Calculated properties

| formula | system | theory | remark | forward activation energy from the Arrhenius equation at 250 °C [eV] | log10 of the forward rate constant in s⁻¹ at 250 °C | lg(k$_{rev}$/s⁻¹), T = 250 °C |
|---|---|---|---|---|---|---|
| amorphous Al$_2$O$_3$ film surface with an areal OH density of 7.2/nm² | reaction C6H5S* + H* → PhSH at a full inhibitor layer of benzenethiol (bound by PhSH + OH* → C6H5S* + H2O; 2.7 per nm²), cell footprint 1.11 nm² | transition-state theory on rev-vdW-DF2//r2SCAN+rVV10 | r2SCAN+rVV10 missed its lab check on layers' densities and losses; one patch of a glass that a learned potential made; the reference surface relaxed to a lower form; the slab has a lower form | 0.13 | 11.8 | 8.7 |